DFT results

We ran LAK on r²SCAN geometries on an In atom (neighbours O at 2.14, 2.17, 2.17, 2.23, 2.30 and 2.35 Å; nearest metal Zn at 3.06 Å; 4.6 Å from the defect) at an O vacancy (charge +1; the missing O was bonded to 1 In and 3 Zn; nearest metals Zn at 1.9 Å, Zn at 1.9 Å, Zn at 2.5 Å, In at 2.6 Å and In at 3.3 Å) in amorphous In-Zn oxide (In:Zn = 1:3) (remark: not checked against measurements; a learned potential made the glass; it may ionize in a larger cell; the isotropic part lacks core polarization; this form is never the stable one in HSE06) and found that its a_iso(¹¹⁵In) is 59.3 MHz, its ¹¹⁵In hyperfine coupling tensor principal component (smallest in magnitude) is 58.5 MHz, its ¹¹⁵In hyperfine coupling tensor principal component (intermediate in magnitude) is 58.8 MHz and its principal hyperfine parameter Aii of ¹¹⁵In (largest in magnitude) is 60.6 MHz.
We ran HSE06 on r²SCAN geometries on a Ga atom (bonded to 5 O; 3.86 Å from the defect) at an O vacancy holding one H (charge -1; as H on metal; the missing O was bonded to 4 Ga; nearest metals Ga at 1.2 Å, Ga at 1.5 Å, Ga at 3.2 Å, Ga at 3.4 Å and Ga at 3.4 Å) in amorphous-phase Ga₂O₃ (remark: such values missed their lab check; a learned potential made the glass; metals trap two of the electrons, and in HSE06 such forms are almost never as stable as charge +1) and found that its nuclear quadrupole coupling constant C_Q of ⁷¹Ga is 14.9 MHz.
When thermal ALD of Al3Sc on Al/Sc-terminated Al3Sc(111) from ScCp3, then Al(CH3CH(CH2)CH3)3 (doses: 10 Pa for 2 s then 100 Pa for 10 s, with 5 s purges) is calculated with a mean-field microkinetic model on optB88-vdW//rev-vdW-DF2 (worse than guessing on published processes) (remark: this model missed its lab check; the precursor already loosens a ligand as it lands; the model has no sink for the precursor's carbon, so any that stays limits growth; the cycles deposit an excess of the co-reactant's metal, with solid C favoured; the co-reactant alone keeps depositing its own metal), the net growth per cycle (GPC) of Al at 300 °C is 26000 atoms/nm² and the net growth per cycle (GPC) of Sc at 300 °C is 0.043 atoms/nm².
When an O atom (bonded to 2 Si at 1.60 to 1.61 Å with an angle of 146°; 5.0 Å into the amorphous SiO2 from the electrode's outer plane) in a stack of W(110)/a-SiO₂/W(110) MIM structure with 1.8 added oxygen atoms per nm² is calculated with PBEsol ΔSCF on r²SCAN geometries (remark: atoms' shifts narrowly missed their lab check; one small model of the interface; the stack has a lower, rebuilt form; the oxide's binding energies are probably too high), the binding energy of the oxygen 1s core level from the Fermi energy, calibrated using one experimental line is 532.92 eV.
When the reaction O-H* + O-InMe2* → (O)2InMe* + CH4 (later ligand exchange; following O-H* + InMe3 → O-InMe2* + CH4; the grafted In is bonded to one O and one OH of the surface) on hydroxylated α-Al2O3(0001), with 15.3 bridging OH per nm² (1.37 nm² cell) is calculated with r²SCAN+rVV10 (remark: this method missed its lab check on barriers), the forward reaction barrier, Ea,fwd is 0.90 eV and the Eb,rev referenced to the adsorbed products is 1.55 eV.
We ran PBEsol on a platinum-for-molybdenum substitution in α-MoSi₂ (I4/mmm) (remark: not checked against measurements) and found that its lowest eigenvalue of the elastic dipole tensor (positive for lattice expansion) is -0.5 eV, its middle principal value of the elastic dipole tensor Pij (positive = expands the crystal) is 4.9 eV and its largest principal value of the elastic dipole tensor (positive for lattice expansion) is 4.9 eV.
When methoxo(methyl)bis(methylcyclopentadienyl)hafnium adsorbed on a full inhibitor layer of acetic acid (bound by AcOH + OH* → C2H3O2* + H2O; 3.4 per nm²), less one molecule per cell, on a-SiO₂ (4.1 OH/nm²) (1.45 nm² periodic slab model) is calculated with HSE06-D3(BJ)//r²SCAN+rVV10 (remark: not checked against measurements; one patch of a glass that a learned potential made; the slab has a lower form), the molecular adsorption energy (negative if bound) is -1.11 eV.
When Al(CH3CH(CH2)CH3)2Cl adsorbed on Al-terminated Al3Ta(110) is calculated with rev-vdW-DF2 (remark: this method missed its lab check on binding energies; a pose with a barely broken bond is lower; some starts fell apart, so it may be short-lived), the adsorption free energy in the harmonic approximation at 200 °C and 10 Pa is -0.31 eV, the adsorption free energy in the harmonic approximation at 300 °C and 10 Pa is -0.01 eV and the adsorption free energy in the harmonic approximation at 400 °C and 10 Pa is 0.29 eV.
We ran HSE06 on Ti on Ga's site with added H near the interface of amorphous Al2O3 on amorphous InGa3Zn2O8 (2.2 Å into the amorphous InGa3Zn2O8 from interface 1) (remark: one site in one model; not checked against measurements) and found that its E_bind of H (isolated-atom reference, positive = stable against loss of the atom), same charge +1 with and without the atom is 2.28 eV, its E_bind of H (isolated-atom reference, positive = stable against loss of the atom), EF at the amorphous InGa₃Zn₂O₈ VBM is 5.35 eV, its hydrogen binding energy (positive when bound, relative to the free atom) for a midgap Fermi level in amorphous InGa₃Zn₂O₈ is 3.92 eV and its energy gain on capture of a free H atom (positive if bound), Fermi level at the a-InGa₃Zn₂O₈ conduction band minimum is 2.49 eV.
We ran DD-PBE0 on H_i in a-In-Ga-Zn-O (In:Ga:Zn = 5:1:3) (simulation cell of 168 atoms, sample ID 5) (remark: a learned potential made the glass; not checked against measurements) and found that its position of the (+1/-1) defect level below the bottom of the conduction band (energetically most favourable site for each charge, hydride centres only at -1) is -1.03 eV and its trap depth below EC of the (+1/-1) level, with the energetically preferred site taken for each charge is -0.70 eV.
When the O + Ne system (two neutral atoms in free space) (lowest-energy electronic solution found, classical scattering integral over the repulsive part of the pair potential, energy as ECM) is calculated with scalar-relativistic r²SCAN (remark: not checked against measurements), the momentum transfer cross-section σmt at a collision energy of 100 eV is 1.49 Å², the momentum transfer cross-section σmt at a collision energy of 300 eV is 0.815 Å², the momentum transfer cross-section σmt at a collision energy of 1000 eV is 0.354 Å² and the momentum transfer cross-section σmt at a collision energy of 3000 eV is 0.127 Å².
We ran PBE0-D3(BJ)/SMD//B3LYP-D4 on the combined attack of H₃PO₄(aq) and H₃O⁺(aq) that cleaves the Si–N bond in silicon nitride modeled as the cluster Si(NHSiH₃)₂F-NHSiH₃ (microsolvated by 3 additional H2O, c(preassociated etchant) = 1 mol/L, associative path) (remark: this method missed its lab check) and found that its free energy of the pre-reaction complex with respect to the isolated reactants at 25 °C is 7.4 kJ/mol, its Gibbs free energy of the first transition state (Si-O bond formation) relative to the separated reactants at 25 °C is 22.0 kJ/mol, its free energy ΔG of the reaction intermediate referenced to infinitely separated reactants (adduct, 25 °C) is -10.4 kJ/mol, its ΔG_TS2 relative to the free reactants (Si-N breaking, T = 25 °C) is -0.3 kJ/mol and its Gibbs free energy of the product complex relative to the separated reactants at 25 °C is -44.7 kJ/mol.